Calculated properties

A (010)-oriented surface of ZrPd (#63) was studied in DFT-r2SCAN, where its surface energy equals 1.62 J/m².